Calculated properties

formula	symmetry	case	method	remark	highest zone-center phonon [cm-1]
GaIn$_{2}$ScN$_{4}$	C2/m	+1.5% equibiaxial strain in (010)	PBEsol	without LO-TO splitting	581